Simulation summary

We ran r2SCAN meta-GGA on a Ga atom (bonded to 4 O; 2.87 Å from the defect) at interstitial H (charge +1; as a hydroxyl; nearest metals In at 2.5 Å, Zn at 2.6 Å, In at 2.6 Å, Zn at 2.7 Å and Ga at 2.9 Å) in InGaZnO4 (amorphous, low density, 5.53 g/cm³) (remark: such values missed their lab check; a learned potential made the glass; includes a lasting rearrangement of the glass) and found that its ⁷¹Ga C_Q is -25.0 MHz and its EFG asymmetry parameter η is 0.56. We ran r2SCAN+rVV10//rev-vdW-DF2 on COH* dissociation into OH* and C* on Ir(211) (remark: not checked against measurements) and found that its reaction energy at infinite separation of the adsorbed species is -0.24 eV. When Co lattice-matched in-plane to an Ni(100) substrate (3 ML) is calculated with r2SCAN+rVV10, the workfunction is 4.51 eV, the minimum interatomic distance between the first monolayer and substrate Ni is 2.46 Å, the mean Bader charge per first-layer atom is 0.08 e, the magnitude of the Hirshfeld spin moment per top-layer atom is 1.95 μ_B and the d-band center (εd) of the topmost layer relative to EF is -1.76 eV. When a polar Pca2_1 Hf0.5Zr0.5O2(111) slab between the (0001) faces of two ruthenium electrodes shorted together (6 cation planes thick, ordered alloy, hcp Ru strained to fit the film, abrupt single-domain model, polarization counted from cubic fluorite, with 1/4 O removed for each outermost cation at its top interface, polarized away from the top interface, at the interface that the polarization points away from) is calculated with r2SCAN+rVV10 (remark: not checked against measurements), the areal number density of film Hf to electrode Ru contacts is 15.5 per nm², the minimum distance between Hf in the film and Ru in the electrode is 2.88 Å and the average contact length d_avg from hafnium in the film to ruthenium in the electrode is 3.30 Å. We ran RPBE ΔSCF on r2SCAN+rVV10 geometries on a surface Ru atom (bonded to 6 Al and 4 Ru, and to C of the adsorbate; 0.1 Å above the adsorbate-free surface's top heavy atom; one of 2 alike) beside reacted HfCp(NMe2)3 (split into C11H22HfN3 (on Al and Ru) and H (on Ru)) on clean (110)-oriented RuAl surface (adsorbed at a surface density of 1.00 × 10¹⁴ per cm²) (remark: its lab check passed, but had no case like this; other products may be lower) and found that its Ru 3d5/2 core-level shift with respect to the substrate line is -0.07 eV. We ran r2SCAN+rVV10 on polar orthorhombic (Pca21) Hf0.5Zr0.5O2 with Ca on 9.38% of the cation sites and compensating vacancies on 4.69% of the O sites (stress-free, one quasi-random Zr15Hf14Ca3O61 cell) (remark: a more distorted form of the stress-free polar phase is lower; linear only in small fields) and found that its average clamped static dielectric constant is 28.8, its κ along the long axis a (static, fixed strain) is 20.8, its static dielectric constant along b at fixed strain is 24.1 and its εc at fixed strain (static, polar axis) is 41.6. We ran HSE06 hybrid DFT on Re_Mo substitutional impurity in unsupported Janus monolayer MoSSe with 2H structure (remark: such sites, shapes and spins missed their lab check) and found that its N_↑ − N_↓ (q = -1) is 0.0 μ_B, its nearest-neighbour Re–S distance in charge state -1 is 2.32 Å and its Bader charge of Re for the defect in charge state -1 is 0.83 e. We ran HSE06 hybrid DFT on a vacancy–Sn defect pair (v_O–Sn_Hf) in baddeleyite-type HfO2 (charge -1, spin 1/2, on the O site with 3 Hf at a mean 2.08 Å, about C1 symmetry, nucleus: Hf with 6 O at 2.03 to 2.19 Å, 3.4 Å from the atom with the most spin) and found that its spin density integrated over the atom's Voronoi cell is 0.100 electrons, its PAW-sphere s spin population of the atom is 0.002 electrons, its integrated p spin density inside the atomic PAW sphere is 0.004 electrons and its integrated d spin density inside the atomic PAW sphere is 0.042 electrons. When an O atom (bonded to 1 In and 2 Ga; 3.74 Å from the defect) at interstitial H (charge +1; as a hydroxyl; nearest metals Ga at 2.4 Å, In at 2.6 Å, In at 2.6 Å, In at 2.9 Å and In at 3.2 Å) in amorphous In-Ga oxide (In:Ga = 1:1) is calculated with HSE06 on r2SCAN geometries (remark: such values missed their lab check; a learned potential made the glass), the C_Q(¹⁷O) is 3.58 MHz. We ran DFT-LDA on monoclinic (P21/c) HfO2 with Y on 6.25% of the cation sites and compensating vacancies on 1.56% of the O sites (clamped to the polar phase's (001) plane at 0% biaxial strain, in its own lowest orientation, one quasi-random Hf30Y2O63 cell) (remark: not checked against measurements) and found that its shortest pseudocubic lattice parameter is 4.993 Å, its intermediate pseudo-cubic cell parameter is 5.194 Å and its largest of the three pseudocubic cell lengths is 5.230 Å. We ran rev-vdW-DF2 on Si2Cl6 adsorbed on the W(110)(2×1)-O surface with O in threefold hollows at 1/2 ML (non-dissociative adsorption, θ = 0.88 nm⁻²) (remark: not checked against measurements; at best metastable, as a reacted form is lower in r2SCAN+rVV10) and found that its adsorption energy E_ads (negative = exothermic) is -0.59 eV. When a Ge dangling bond (backed by three O) near the interface of GeO2 on Ge(001) (3.7 Å into the amorphous GeO2 from interface 2, total charge 0, reaction: Ge-H + H2O → Ge-OH + H2) is calculated with HSE06 hybrid DFT (remark: one path at one site in one model; not checked against measurements), the ETS − EIS is 2.37 eV. When interstitial He (He_i) diffusion in Rh [Fm-3m, no. 225] (at the top of the highest barrier on the 3D diffusion pathway, 4 Rh neighboring He) is calculated with r2SCAN meta-GGA, the d_min(He-Rh) is 1.87 Å, the d(He–nearest ideal Rh site) is 1.65 Å and the He hop length is 1.06 Å. When Ru(CO)3(a) → Ru(CO)2(a) + CO(a) on the ruthenium (10-11) surface is calculated with rev-vdW-DF2 (remark: this method missed its lab check; a ligand is bound by another atom than usual; the barrier may be too low, as DFT didn't follow the whole path; an earlier saddle may be higher), the activation energy from the adsorbed reactant is 0.04 eV. We ran LAK + Boltzmann transport with a constant relaxation time on Ba1 P4 Pd2 [I4/mmm, no. 139] (DFT-r2SCAN optimised crystal structure) (remark: the same calculation in r2SCAN missed its lab check on Hall coefficients for a constant mean free path) and found that its low-field ordinary Hall constant at 295 K for a field applied along the a direction (positive if hole-like) is 4.33 ×10⁻¹⁰ m³/C, its ordinary part of the weak-field Hall coefficient at 295 K for H//c (RH < 0 if electron-like) is 19.6 ×10⁻¹⁰ m³/C and its low-field ordinary Hall constant at 295 K, averaged over field directions (positive if hole-like) is 9.41 ×10⁻¹⁰ m³/C. When the reaction SiH2Cl* → SiH* + HCl(g) (elimination from an adsorbed fragment; the group's Cl leaves with one of its own H atoms) at the two atoms of one dimer (Si-SiH2Cl and Si-H) on otherwise hydrogen-terminated Si(001) 2x1 surface (cell cross-section 2.36 nm² parallel to the surface) is calculated with r2SCAN+rVV10, the zero-point correction to the activation barrier, from the start of the path is -0.14 eV and the change in zero-point energy on reaction to the separated products is -0.11 eV. We ran r2SCAN-D4/SMD//B3LYP-D4 on the acid hydrolysis of the Si–Cl bond in SiH2(SiH3)–Cl (a cluster model of halogen-etched silicon) by H3O⁺ in aqueous solution (plus 3 explicit H2O, etchant conc. 1 M, proceeding associatively) (remark: this method missed its lab check; probably too high, as the hydronium must stay beside the bond) and found that its complexation free energy at 25 °C (reactant complex minus separated reactants) is 36.9 kJ mol⁻¹, its free energy of the adduct intermediate relative to the isolated reactants at 25 °C is 53.1 kJ mol⁻¹, its relative Gibbs energy of TS2 (Si-Cl cleavage and H transfer, 25 °C, separated reactants = 0) is 59.8 kJ mol⁻¹ and its Gibbs free energy of the product complex relative to the separated reactants at 25 °C is 47.8 kJ mol⁻¹. When the reaction [CHO2]* + Hf(NMe2)4 → NMe2* + [CHO2]Hf(NMe2)3 (Hf(NMe2)4 = tetrakis(dimethylamido)hafnium) at a full inhibitor layer of HCOOH (bound by HCOOH + NH2* → CHO2* + NH3; 4.3 per nm²), less one molecule per cell, on amorphous Si3N4 with 4.3×10¹⁴ cm⁻² NH2 and 4.3×10¹⁴ cm⁻² NH (cell footprint 1.16 nm²) is calculated with r2SCAN+rVV10 (remark: an unconfirmed saddle; one patch of a glass that a learned potential made; the slab has a lower form), the Bader charge of the reacting Si atom at the transition state is 3.17 e, the Bader charge of the reacting O atom at the transition state is -1.43 e, the Bader charge of the reacting Hf atom at the transition state is 2.46 e and the Bader charge of the reacting N atom at the transition state is -1.23 e. When a free-standing 0.77 nm diameter [100] nanowire of Ni1 Si1 [Pnma, no. 62] (wire stoichiometry Ni10Si10, 20-atom 1D unit cell, axial current, 300 K, resolved by projection on spheres around the atoms) is calculated with r2SCAN meta-GGA (remark: partly reconstructed from the ideal cut), the G_undercoordinated/G_total (ballistic) is 90.0 %. When the aqueous cleavage of the Si-N bond of SiF3-N(SiH3)2 (a cluster model of silicon nitride) by water (helped by ethylenediamine) (3 further explicit waters, etchant at 1 mol/L, associative path) is calculated with ωB97M-V/SMD//B3LYP-D4 (remark: this method missed its lab check), the complexation free energy at 25 °C (reactant complex minus separated reactants) is 23.6 kJ mol⁻¹, the free energy of intermediate 1 (adduct) at 25 °C with respect to the separated reactants is 1.7 kJ mol⁻¹, the G(INT2, adduct) − G(separated reactants) at 25 °C is -55.7 kJ mol⁻¹, the ΔG‡ of TS3 for Si–O formation with H transfer at 25 °C, measured from the separated reactants is -19.0 kJ mol⁻¹, the relative free energy ΔG of the adduct INT3 at 25 °C with the separated reactants as reference is -32.1 kJ mol⁻¹ and the G(TS4) − G(separated reactants) for H transfer at 25 °C is -8.8 kJ mol⁻¹. We ran G0W0@r2SCAN + r2SCAN relaxation energies on an Ag-for-Ti substitution in rutile (TiO2) (remark: less sure for a partly filled d or f shell; the host's gap is unsure; not converged with the cell's size; not checked against measurements) and found that its trap level Et − Ev (-2/-3) is 1.75 eV. When an isolated pair of neutral Na and Ga atoms (lowest electronic state found, spin-unrestricted) is calculated with scalar-relativistic r2SCAN, the expectation value of S² at a separation of 0.15 Å is 0.00, the expectation value of S² at a separation of 0.2 Å is 0.00, the expectation value of S² at a separation of 0.25 Å is 2.01, the expectation value of S² at a separation of 0.3 Å is 2.01, the expectation value of S² at a separation of 0.35 Å is 2.01 and the expectation value of S² at a separation of 0.4 Å is 2.00. When an O atom (bonded to 4 In; 3.22 Å from the defect) at an O vacancy holding two H (charge +2; as one H on metal and a hydroxyl; the missing O was bonded to 3 In; nearest metals In at 1.8 Å, In at 2.5 Å, In at 2.7 Å, Zn at 3.3 Å and In at 3.5 Å) in amorphous In-Ga-Zn oxide (In:Ga:Zn = 3:1:1) is calculated with r2SCAN meta-GGA (remark: such values missed their lab check; a learned potential made the glass), the C_Q(¹⁷O) is -2.05 MHz and the EFG asymmetry parameter η is 0.46. When a surface Ge atom (bonded to 3 Ge, and to Cl of the adsorbate; 0.6 Å below the adsorbate-free surface's top heavy atom; one of 2 alike) beside the adsorbed product of the step HfCl4 → HfCl3* + Cl* on p(2×2) asymmetric-dimer reconstruction of clean Ge(100) (adsorbed at a surface density of 0.78 × 10¹⁴ per cm²) is calculated with PBEsol ΔSCF on r2SCAN+rVV10 geometries (remark: its lab check passed, but had no case like this; a 3p hole stands in for the 3d one; the product may have lower forms), the Ge 3d5/2 binding energy (referenced to the vacuum level of the adsorbate-free surface, calibrated to one measured line) is 34.12 eV and the Ge 3d5/2 core-level shift with respect to the substrate line is 0.29 eV.